Calculated properties

At the PBE-D4 level, Hf-OFF zeolite with 0 Ge atoms shows an E_bind(CH3CN) of 90.3 kJ mol⁻¹, a mass density of 1.74 g/cm3 and a limiting pore diameter of 6.0 Å.